Within PET-MAD-S 1.6 (machine-learned potential), CHf3N2 [Immm, no. 71] is found to have a formation enthalpy of -1.71 eV atom⁻¹.
Hf3AlN [Cmcm] was studied in PBEsol, where its formation enthalpy equals -1.06 eV atom⁻¹.
Within LDA, a two-dimensional structure of Bi3Ge2SbTe8 [Pm, no. 6] (1 layer) (remark: doubtful: it includes the strain energy of another functional's geometry) is found to have a formation enthalpy of -0.11 eV atom⁻¹.
In the lab, AlAs (zincblende, F-43m) shows a formation enthalpy of -116.3 kJ/mol, or -0.6027 eV/atom (300 K). wurtzite AlAs [P63mc, no. 186] was studied in PBEsol, where its formation enthalpy equals -0.43 eV atom⁻¹.
Within PBE, Al2As3Ga4P3 [Cm, no. 8] is found to have a formation enthalpy of -0.43 eV atom⁻¹.
Within TPSS, Br3CdCl3Cs2Pb [Pmmm, no. 47] (remark: doubtful: it includes the strain energy of another functional's geometry) is found to have a formation enthalpy of -1.45 eV atom⁻¹.
Within PBE, Hf3Nb5C8 [Amm2] is found to have a formation enthalpy of -0.77 eV atom⁻¹.
Within PBEsol, Ge6Mn6Y [P6/mmm, no. 191] (remark: doubtful: it includes the strain energy of another functional's geometry) is found to have a formation enthalpy of -0.36 eV atom⁻¹.